Simulation summary

DFT-HSE06 predicts that Cd<sub>4</sub>MgS<sub>4</sub>Se (space group R3m, rhombohedral) has a mass density of 4.420 g/cm3, an average distance from each atom to its closest neighbor of 2.530 Å, a lattice parameter a of 4.166 Å, a c-axis length of 51.07 Å and a Mg-site bond length averaged over the 4 nearest neighbours of 2.492 Å.
DFT-r2SCAN predicts that NaIrTe<sub>2</sub> (space group R3m, rhombohedral) has a mass density of 7.550 g/cm3, an average distance from each atom to its closest neighbor of 2.827 Å, a lattice parameter a of 4.054 Å, a c-axis length of 21.80 Å and a Te-site bond length averaged over the 3 nearest neighbours of 2.689 Å.
In experiments on HgTe (F-43m), the density is 8.17 g/cm³. DFT-r2SCAN gives HgTe (space group P4<sub>2</sub>/mnm, tetragonal) a mass density of 7.242 g/cm3, an average distance from each atom to its closest neighbor of 2.813 Å, a lattice parameter a of 8.040 Å, a c-axis length of 4.656 Å and a Te-site bond length averaged over the 4 nearest neighbours of 2.858 Å.
DFT-HSE06 gives MgCdNb2S7 (space group C2) a mass density of 3.239 g/cm3, an average distance from each atom to its closest neighbor of 2.346 Å, a lattice parameter a of 7.767 Å, a b lattice parameter of 11.35 Å, a c-axis length of 6.415 Å and a conventional unit cell angle β of 97.57 °.
DFT-r2SCAN predicts that Na<sub>2</sub>Ag<sub>2</sub>Br<sub>3</sub>I (space group C2, monoclinic) has a mass density of 3.828 g/cm3, an average distance from each atom to its closest neighbor of 2.755 Å, a lattice parameter a of 14.41 Å, a b lattice parameter of 6.556 Å, a c-axis length of 6.344 Å and a conventional unit cell angle β of 114.6 °.
DFT-r2SCAN gives LuGaF<sub>6</sub> (space group R-3, rhombohedral) a mass density of 5.142 g/cm3, an average distance from each atom to its closest neighbor of 1.918 Å, a lattice parameter a of 5.358 Å, a c-axis length of 13.98 Å and a Lu-site bond length averaged over the 6 nearest neighbours of 2.134 Å.
DFT-r2SCAN gives Sc5Nb2O12 (space group C2/m) a mass density of 4.553 g/cm3, an average distance from each atom to its closest neighbor of 2.045 Å, a lattice parameter a of 11.64 Å, a b lattice parameter of 5.621 Å, a c-axis length of 7.037 Å and a conventional unit cell angle β of 107.3 °.
DFT-r2SCAN gives YMgRh2Ge2 (space group P-3m1) a mass density of 7.367 g/cm3, an average distance from each atom to its closest neighbor of 2.629 Å, a lattice parameter a of 4.249 Å, a c-axis length of 6.693 Å and an Y-site bond length averaged over the 14 nearest neighbours of 3.240 Å.